crystal & space group & system & theory & remark & result \\
\hline
Si$_{3}$H$_{8}$(ads) → SiH$_{3}$SiH$_{2}$SiH$_{2}$(ads) + H(ads) on Mo$_{3}$Si(110) (Si termination, Si precoverage 8.9 nm⁻²) & - & 1.35 nm² cell & r2SCAN+rVV10//rev-vdW-DF2 & the same calculation in rev-vdW-DF2 missed its lab check on clean surfaces' barriers; it binds differently on the clean surface & E$_{TS}$(covered) − E$_{TS}$(clean), both relative to the gas phase 1.89 eV \\
amorphous phase of Si$_{4}$O$_{5}$N$_{2}$ & - & reaction Si-O + H2 → Si-H + H-O of one molecule with one Si-O bond, at one 1.62 Å bond picked as typical, with the attacked Si bonded to 3 O and 1 N, and the leaving O to 2 Si at an angle of 124° to the bond & transition-state theory on r2SCAN+rVV10 & not checked against measurements; a learned potential made the glass; the attacked bond doesn't fully break; no tunnelling or back reaction & log10 of the pre-exponential factor in s⁻¹ at 25 °C, including the zero-point contribution 10.0; log₁₀ of the elementary-step rate constant in s⁻¹ once the molecule has reached the bond, at 400 °C -9.5; common logarithm of the rate per bond in s⁻¹ at sorption equilibrium with 1 bar of gas at 400 °C -13.3; log10 of the pre-exponential factor in s⁻¹ at 400 °C, including the zero-point contribution 10.1; log₁₀ of the elementary-step rate constant in s⁻¹ once the molecule has reached the bond, at 900 °C -1.3; common logarithm of the rate per bond in s⁻¹ at sorption equilibrium with 1 bar of gas at 900 °C -4.9 \\
Ta(CH$_{3}$)$_{3}$Cl$_{2}$* → Ta(CH$_{2}$)(CH$_{3}$)$_{2}$Cl$_{2}$* + H* on Ta-precovered, Al-terminated Al$_{3}$Ta(110) (17.9 Ta/nm²) & - & 1.4 nm² cell & harmonic transition-state theory on RPBE//rev-vdW-DF2 & may be too fast, as any rise to the separated fragments isn't counted & log10 of the reaction probability per gas-surface collision at 300 °C 0.0 \\
amorphous multicomponent oxide with In, Ga and Zn cations in a mole ratio of 3:2:1 & - & O atom (bonded to 3 In; 3.34 Å from the defect) at interstitial H (charge +1; as a hydroxyl; nearest metals Ga at 2.5 Å, In at 2.7 Å, Zn at 2.8 Å, Ga at 3.1 Å and In at 3.1 Å) & HSE06 on r2SCAN geometries & such values missed their lab check; a learned potential made the glass; includes a lasting rearrangement of the glass & ¹⁷O QCC (C_Q) 3.93 MHz \\
InMe3 adsorbed on hydroxylated α-Al2O3(0001), with 5.1 terminal OH and 5.1 bridging OH per nm² & - & coverage 0.73 per nm², intact & r2SCAN+rVV10 & partly dissociated, with a bond stretched by over 18%; a bond of the surface opens & Bader net charge on the adsorbed molecule or its fragments 0.02 e; adsorbate-induced shift of the vacuum level -1.20 eV \\
Si-site In near the a-SiO$_{2}$/a-InGaZnO$_{4}$ interface & - & 2.1 Å into the amorphous SiO2 from interface 2, at a site bonded to 4 O & HISS & one site in one model; a metastable level in HSE06; includes a wider rearrangement of the stack; not converged with the cell's size; the same calculation in HSE06 missed its lab check & 0/-1 trap level above the valence band edge of amorphous InGaZnO$_{4}$ 1.28 eV \\
amorphous multicomponent oxide with In, Ga and Zn cations in a mole ratio of 1:4:1 & - & Ga atom (with a share of the trapped electrons; neighbours O at 1.93, 1.93 and 1.94 Å; nearest metal Zn at 2.47 Å; 1.46 Å from the defect) at an O vacancy (charge 0; the missing O was bonded to 2 Ga and 1 Zn; nearest metals Zn at 1.3 Å, Ga at 1.5 Å, Ga at 2.9 Å, Ga at 3.2 Å and Ga at 3.3 Å) & r2SCAN ΔSCF & not checked against measurements; a learned potential made the glass & E$_{B}$(Ga 2p) − ⟨E$_{B}$(Ga 2p, defect-free film)⟩ -0.14 eV \\
the reaction MoO2(acac)2* + O* → MoO2(acac)* + CH3C(O)2CHC(CH3)O* on Mo(321) precovered with 7.8 O per nm² & - & 1.67 nm² cell, acac: acetylacetonate & r2SCAN+rVV10//rev-vdW-DF2 & the same calculation in rev-vdW-DF2 missed its lab check on clean surfaces' barriers; the layer rearranges into a higher form than its reference, and a lower one may exist; only an estimate, as no saddle converged & E$_{act}$ vs. separately adsorbed reactants 2.78 eV \\
monoclinic hafnia & P2$_{1}$/c, no. 14 & Sr–Li complex ($\mathrm{Sr_{Hf}}$–$\mathrm{Li_{i}}$), charge 0, spin 1/2, about C1 symmetry, nucleus: O with 1 O at 2.11 Å and 4 Hf at 2.17 to 2.70 Å, with the most spin & DFT-HSE06 & this charge is never the stable one & PAW-sphere p spin population of the atom 0.462 electrons \\
niobium monocarbide & Fm$\bar{3}$m, no. 225 & vacancy-mediated In diffusion, on Nb's site, paired with a vacancy of Nb & DFT-r2SCAN & not checked against measurements & solute–vacancy binding enthalpy at 0 K (positive when the pair is bound) -0.10 eV \\
α-quartz SiO2(10-10) with 7.6 vicinal silanols per nm² & - & ordered monolayer of the silanetriol C10H7F17O3Si (O-H* + R-Si(OH)3 → O-Si(OH)2R* + H2O, R = 1H,1H,2H,2H-perfluorodecyl), 2.55 molecules per nm², 2 per cell & rev-vdW-DF2 & this kind of calculation missed its lab check; the silanes aren't cross-linked & monolayer height, measured from the uncoated surface's highest atom to the molecules' highest atom with H omitted 11.8 Å \\
amorphous In-Ga-Zn oxide (In:Ga:Zn = 2:3:1) & - & O atom (bonded to 2 In and 1 Ga; to 2 In, 1 Ga and 1 Zn without the defect; 3.37 Å from the defect) at interstitial H (charge +1; as a hydroxyl; nearest metals Ga at 2.6 Å, Zn at 2.6 Å, In at 2.7 Å, In at 2.7 Å and In at 2.7 Å) & DFT-r2SCAN & such values missed their lab check; a learned potential made the glass; the structure isn't a minimum in HSE06; includes a lasting rearrangement of the glass & ¹⁷O QCC (C_Q) 3.41 MHz; η$_{Q}$ 0.79 \\
amorphous Si3N4 with 4.3 F and 4.3 NH per nm² & - & band of the Si-F stretch of F bonded to Si (the higher in wavenumber of 2 such; one mode per cell), 1.2 nm² cell & DFT-PBEsol & not checked against measurements; one small patch, and a learned potential made the glass; rough, from few k-points & I$_{IR}$ per cell (in-plane, x + y) 110 km/mol \\
amorphous multicomponent oxide with In, Ga and Zn cations in a mole ratio of 5:1:3 & - & O atom (bonded to 2 In and 2 Zn; 2.55 Å from the defect) (the higher in shift of 2 such) at an O vacancy with one H 3.0 Å away (charge -1; as H on metal; the missing O was bonded to 1 Ga and 2 Zn; the metals nearest to the vacant site are Ga at 1.6 Å, Zn at 1.7 Å, Zn at 2.0 Å, Zn at 3.0 Å and Zn at 3.2 Å) & DFT-r2SCAN & not checked against measurements; a learned potential made the glass; it may ionize in a larger cell; metals trap two of the electrons, and in HSE06 such forms are almost never as stable as charge +1; without the cell's charged background, about 0.2 eV higher per unit of positive charge; with the core hole its sign may differ & O 1s binding energy shift in the initial-state approximation, relative to the O mean in the pristine film -0.27 eV; initial-state O 1s core-level binding energy shift relative to the same atom in the defect-free structure -0.61 eV \\
γ-InSe:Cl (R3m) with 6.25% of Se replaced by Cl (1.1 × 10^21 cm^-3) & - & bulk layered crystal, periodic array of neutral dopants, site beside 3 In (in its layer's upper half, along z), at the undoped r2SCAN+rVV10 lattice, no spin-orbit coupling & r2SCAN on r2SCAN+rVV10 geometries & not checked against measurements; the sampled k-points may miss some valleys & Fermi level position above the CBM (pristine host, same electron density, compensating jellium) 0.853 eV \\
bare Ni(111) & - & ordered monolayer of the alkyne C20H38 (R-C≡CH → RCC* + ½ H2, R = octadecyl), 5.5 molecules per nm², 2 per cell & optB88-vdW on rev-vdW-DF2 geometries & this kind of calculation missed its lab check; such changes were mostly too negative; noisy by about 0.05 eV & coating-induced work function change -1.47 eV \\